The reaction C4H10O3P* + H2 → BuPO3H2 + H* at a full inhibitor layer of butylphosphonic acid (bound by BuPO3H2 + OH* → PC4H10O3* + H2O; 0.7 per nm²) on methyl-terminated amorphous SiO2 with residual OH (2.8 Si-CH3 and 1.4 OH per nm²), a model of SiOCH (1.45 nm² periodic slab, gas held at 10 Pa) was studied in transition-state theory on HSE06-D3(BJ)//r²SCAN+rVV10 (remark: r2SCAN+rVV10 missed its lab check on layers' densities and losses; one patch of a glass that a learned potential made; the slab may have a lower form), where its Arrhenius activation energy referenced to the adsorbed state at 250 °C equals 1.65 eV, its log k (base 10, k in s⁻¹) for the surface reaction from the adsorbed state at 250 °C equals -5.5, its log10 of the reverse rate constant in s⁻¹ at 250 °C equals 6.2, its Arrhenius activation energy for desorption of the gaseous product at 250 °C equals 0.62 eV, its lg(k_des/s⁻¹) for gaseous product desorption, T = 250 °C equals 12.2 and its log10 of the reaction probability at 250 °C equals -18.6.